Computed values

| Compound | Functional | Magnetic moment per atom [μB per atom] |
|---|---|---|
| hexagonal cobaltous oxide | r²SCAN+rVV10 | 0.00 |